DFT results

CO2 adsorbed on Rh(111) by rev-vdW-DF2 -> O-C bond length within the adsorbate 1.17 Å